Computed values

Calculations on Mg3Si2B14 (space group Pm) with r²SCAN+rVV10 yield a bulk modulus B of 138 GPa.
With r²SCAN, we obtain for the (201) surface of CsV4O8 (space group Cm) (remark: may be polar) a surface energy γ of 0.44 J m-2.
With r²SCAN+rVV10, against HSE06's band edges, we obtain for P substituting for S in CdBe$_{3}$S$_{4}$ (space group #4) an E$_{A}$ − E$_{V}$ of 1.37 eV, a distance of the deepest charge transition level from the closer band edge of 1.37 eV, an acceptor-related emission peak energy of 2.80 eV and a classical capture barrier of 5.18 eV.
With r²SCAN, we obtain for NH4Mg3AlSi3O10(OH)2 (space group P21) a formation energy of -2.36 eV/atom.
With r²SCAN, we obtain for the (11$\bar{2}$1) facet of YHf$_{2}$ (space group #191) a surface energy γ of 1.68 J m-2.
As measured, P3N5 (Imm2) has a density of 3.65 g/cm³ (γ). With r²SCAN, we obtain for γ-triphosphorus pentanitride a mass per unit volume of 3.61 g/cc, a signed distance to the hull of all other phases (positive above) of 88 meV/atom and a crystal binding energy relative to isolated atoms of 4.60 eV/atom.
With r²SCAN+U+rVV10, we obtain for the (1$\bar{2}$2) facet of Ni(NO$_{3}$)$_{2}$ (nickel nitrate) (space group #2) a surface energy γ of 0.31 J m-2.
With r²SCAN+U, we obtain for Co$_{2}$TeO$_{6}$ (space group #162) a shear elastic modulus of 160 GPa and a modulus of elasticity in tension of 397 GPa.
Calculations on TiVO4 (space group Pma2) with HSE (remark: the magnetic order is undecided) yield a total magnetic moment per atom of 0.17 Bohr magnetons per atom.
With r²SCAN+rVV10, we obtain for a neutral O vacancy in Li3VO4 (space group I-42m) a change in total supercell magnetisation on introducing a vacancy of 0.00 μ_B.
With r²SCAN+rVV10, we obtain for the (100) facet of ordered ZnSn$_{0.5}$Si$_{0.5}$N$_{2}$ (space group #7) a surface energy γ of 2.11 J m-2.
With r²SCAN+rVV10, we obtain for the (021) surface of Ag8Hg3HfSn3TcTe8Se8 (space group C2) (remark: perhaps lowered by a distortion) a surface energy γ of 0.42 J m-2.